Simulation summary

Formula; Space group; System; Theory; Remark; Result
fluorinated anatase TiO2(101) carrying 10.3 F/nm²; -; top Ti atom (originally bonded to 4 O and 2 F) carrying 3 CH3 (the surface has 3 F fewer), surface unit cell of 1.16 nm²; r2SCAN+rVV10; a state may be metastable; "Bader charge of the Ti atom 2.02 e; total Bader charge of the ligands -1.14 e; outward displacement of the Ti atom 0.54 Å; length of the Ti atom's shortest bond to the surface 1.98 Å; number of the Ti atom's remaining bonds to the surface 4"
HfZrO4; P-1; interstitial Ti, an ordered alloy; r2SCAN; -; "Bader charge of the Ti atom (defect charge +4) 2.20 e; Bader charge of the Ti atom (defect charge +3) 1.94 e; Bader charge of the Ti atom (defect charge +2) 1.70 e; Bader charge of the Ti atom (defect charge +1) 1.43 e"
2H-MoS2; P63/mmc; Ti on Mo's site; r2SCAN+rVV10; -; "Bader charge of the Ti atom (defect charge 0) 1.67 e; Bader charge of the Ti atom (defect charge -1) 1.65 e; Bader charge of the Ti atom (defect charge -2) 1.64 e"